Task: estimate the HSE06 result for Co on Sn's site in rutile SnO2 [P42/mnm] (neutral, 1 unpaired electron).
Answer: on-site IFC of Co (softest axis) 20.2 eV/Å², middle eigenvalue of the on-site force-constant matrix of Co 24.2 eV/Å² and largest eigenvalue of the on-site force-constant matrix of Co 32.3 eV/Å²